ordered Mg₀.₄Cd₀.₄Zn₀.₂S (010) surface [Cm], 6.0 Å film / DFT (PBEsol) / surface energy: 0.55 J/m2
ZnPt₃Ti₂ (100) surface [C2/m], 12.3 Å film / SOGGA / density of states within about 0.2 eV of the Fermi level: 0.713 states/eV per atom / spin polarisation near the Fermi level: 7.60 % / largest spin moment on one atom: 0.394 μB
In₄ZnBa [P2₁/m], point defect Rb_Ba, 1 in 4 / HSE06 hybrid DFT / density of states within about 0.4 eV of the Fermi level: 0.356 states/eV per atom
ordered BeZn₂S₀.₅Se₂.₅ [P3m1] / HSE06 hybrid DFT / computed widest gap near the Fermi level: 2.867 eV / computed gap between filled and empty levels: 2.867 eV
In₂Ir, thin film exposing the (110) face, about 9 Å thick, with Sn for the outermost In / HSE06 hybrid DFT / work function: 4.52 eV
orthorhombic SnSrO₃ [Pnma] / r2SCAN+D3(BJ) / computed widest gap near the Fermi level: 2.630 eV / computed gap between filled and empty levels: 2.630 eV; vs measured: band gap = 4.27 eV (orthorhombic perovskite, indirect)
MnLu₂Se₄ [I4₁/amd], point defect Hf_Lu, 1 in 8 / HSE06 hybrid DFT (remark: doubtful: it includes the strain energy of another functional's geometry) / substitution energy: 2.18 eV
GaS₂ [P1̄], nanosheet, 3 layers / vdW-DF-cx / mean electron mass: 0.36 m_e
ordered Ga₀.₂₅Al₀.₇₅Sb [Pm], point defect In_Ga, 1 in 4 / DFT (PBEsol) / substitution energy: 0.11 eV
V₂Se [P4/nmm] / MS-PBEl / computed band gap: 0.00 eV
Bi₃FeBa₄O₁₂ [Im3̄m], point defect V_O (q = 0) (next to 2 Bi), 40-atom cell / HSE06 hybrid DFT / density of states within about 0.4 eV of the Fermi level: 0.059 states/eV per atom / largest spin moment on one atom: 4.072 μB
Hf4Fe [I4/m] / MGGAC / density of states within about 0.2 eV of the Fermi level: 0.908 states/eV per atom / spin polarisation near the Fermi level: 1.37 % / largest spin moment on one atom: 0.984 μB